Calculated properties

Crystal, Symmetry, Method, "Unconventional spin Hall conductivity (r²SCAN, spin polarisation along the spin flow) [ħ/e S/cm]", Spin Hall conductivity (r2SCAN) [ħ/e S/cm]
BiThSb, #139, "r²SCAN, intrinsic part, bands filled at 300 K", 243, 111
Ta10Sb5As2Te, Pm, "r²SCAN, intrinsic part, bands filled at 300 K", 226, -893